Crystal & Space group & System & Theory & Volume [Å³/atom] \\
\hline
CoLaNiP$_2$ & I$\bar{4}$m2 & +1% isotropic strain within the (001) plane & r2SCAN & 16.2 \\
Ni$_3$PdSi$_4$ & Amm2 & -1% isotropic strain within the (100) plane & r²SCAN+rVV10 & 11.9 \\